First-principles data

formula & symmetry & case & measured & method & result \\
\hline
triclinic ZnKB3O6 & P-1, No. 2 & point defect Bi(Zn), 1 in 4 & - & HSE06 & a-axis length 7.005 Å; unit-cell edge length b 6.905 Å; unit-cell parameter c 7.100 Å; average distance from the dopant site to its 4 nearest neighbors 2.416 Å; change in average atomic volume 2.907 % \\
L12 Ni3Fe & Pm-3m & - & a = 3.552 Å (ordered Cu3Au type) & PBEsol & a-axis length 3.488 Å \\
tetragonal GaIr2Ti & I4/mmm, No. 139 & - & - & r2SCAN & a-axis length 4.078 Å; unit-cell parameter c 6.883 Å; density 14.57 g/cm3; nearest-neighbor distance averaged over all atoms 2.668 Å; mean bond length at the Ti site for 12-fold coordination 2.740 Å \\
monoclinic Zr2Hf5C3N4 & Cm, No. 8 & point defect Ti(Zr) (next to 3 C and 3 N), 1 in 6 & - & r2SCAN & a-axis length 5.611 Å; unit-cell edge length b 3.240 Å; unit-cell parameter c 18.61 Å; average distance from the dopant site to its 6 nearest neighbors 2.266 Å; change in average atomic volume -0.939 % \\
rhombohedral TlY3 & R-3m, No. 166 & point defect Sn(Tl), under +0.75% of biaxial strain in the (111) plane, 1 in 9 & - & PBEsol & a-axis length 6.816 Å; unit-cell parameter c 8.241 Å; average distance from the dopant site to its 12 nearest neighbors 3.378 Å; change in average atomic volume -0.122 % \\
tetragonal GeS2 & P42/nmc, No. 137 & point defect Pt(Ge), 1 in 8 & - & r2SCAN+D3(BJ) & a-axis length 3.460 Å; unit-cell parameter c 10.87 Å; average distance from the dopant site to its 4 nearest neighbors 2.273 Å; change in average atomic volume -1.797 % \\
orthorhombic HfZnMgO4 & Imma, No. 74 & point defect S(O) (next to 2 Hf, 1 Mg and 1 Zn), 1 in 16 & - & r2SCAN & a-axis length 6.082 Å; unit-cell edge length b 6.320 Å; unit-cell parameter c 8.826 Å; average distance from the dopant site to its 4 nearest neighbors 2.396 Å; change in average atomic volume 4.269 % \\
orthorhombic Al3BP2As2 & Pmm2, No. 25 & - & - & r2SCAN & a-axis length 3.744 Å; unit-cell edge length b 3.763 Å; unit-cell parameter c 10.97 Å \\
tetragonal ZrCuP2 & P4/nmm, No. 129 & point defect Au(Cu), 1 in 8 & - & r2SCAN & a-axis length 3.608 Å; unit-cell parameter c 9.414 Å; average distance from the dopant site to its 8 nearest neighbors 2.578 Å; change in average atomic volume 1.653 % \\
NbIr & P4/mmm & Sb substituting for Ir, 1 in 16 & - & r2SCAN & a-axis length 2.855 Å; unit-cell parameter c 3.930 Å; average distance from the dopant site to its 12 nearest neighbors 2.912 Å; change in average atomic volume 1.147 % \\
stannite-type ZnCu2GeSe4 & - & point defect Te(Cu), 1 in 10 & - & r2SCAN & a-axis length 5.593 Å; unit-cell parameter c 11.42 Å; average distance from the dopant site to its 4 nearest neighbors 2.848 Å; change in average atomic volume 2.585 % \\
orthorhombic ordered In0.375Ga0.625Sb & Pmm2, No. 25 & point defect Sn(Sb) (site 2 of 6), 1 in 16 & - & r2SCAN & a-axis length 4.454 Å; unit-cell edge length b 8.952 Å; unit-cell parameter c 12.50 Å; average distance from the dopant site to its 4 nearest neighbors 2.688 Å; change in average atomic volume -0.148 % \\